Calculated properties

## ScAgBr4 (space group P2/m)
PBE+D3(BJ) results
E_form: -1.43 eV atom⁻¹

## orthorhombic Ta2ZnPb (space group No. 47)
DFT-PBE results
E_form: 0.44 eV atom⁻¹

## monoclinic Sn2HfSiO8 (space group No. 3)
DFT-PBEsol results
E_form: -2.35 eV atom⁻¹

## cubic SnSi7 (space group No. 215)
AM05+SOC results
remark: doubtful: it includes the strain energy of another functional's geometry
E_form: 0.08 eV atom⁻¹

## monoclinic W2GeSi3 (space group No. 12)
DFT-PBEsol results
E_form: -0.32 eV atom⁻¹

## tetragonal LiPbTiH6 (space group No. 129)
vdW-DF-cx results
remark: doubtful: it includes the strain energy of another functional's geometry
E_form: 0.15 eV atom⁻¹

## monoclinic WPtS2Se2 (space group No. 12)
DFT (LDA) results
remark: doubtful: it includes the strain energy of another functional's geometry
E_form: -0.28 eV atom⁻¹

## rhombohedral Cd2Hg3S3Se2 (space group No. 160)
DFT (r2SCAN) results
E_form: -0.43 eV atom⁻¹